Calculated properties

a-(SnO2)0.601(In2O3)0.227(SiO2)0.172 / r2SCAN+rVV10 (remark: a learned potential made the glass) / density ρ 6.132 g/cm^3 / Young's modulus E 106 GPa / average cation CN 5.52 / mean nearest-neighbour bond distance 2.058 Å / formation energy E_f -1.93 eV/atom